Simulation summary

1. CaCuAs [Pnma]: DFT (r2SCAN) lattice thermal conductivity in its best direction at 300 K by the Boltzmann equation in r2SCAN 0.95 W/(m K)
2. Ag2CuTiO4 [P2/m, #10]: r2SCAN+U largest atomic moment 0.69 μB, magnetisation 0.00 T, lead of parallel spins over the best other order -2 meV per magnetic atom
3. Sr6ScAl(BO3)6 [R-3, #148]: DFT (r2SCAN) volume 11.8 Å³ per atom
4. Cs6MgS4 [P63mc, #186]: hybrid DFT (HSE06) calculated band gap 2.74 eV
5. CsScW2O8 [P-3m1]: DFT (r2SCAN) formation energy -2.71 eV per atom
6. Pb2TeS (10-17) [R-3m, #166]: DFT (r2SCAN) surface energy 0.28 J/m²
7. LiSc3O4 [I4/mmm, #139]: DFT (r2SCAN) width of the clear window above the lowest plasmon 3.33 eV, width of the hyperbolic range of photon energy 0.27 eV, chroma C* 14, lightness L* 91, redness a* -5, yellowness b* 13
8. CsCuAu2S2 [C2/m, #12]: Boltzmann equation in the hybrid HSE06 mean width of the phonons, as a share of their frequency, at 300 K by the Boltzmann equation in HSE06 9.00 %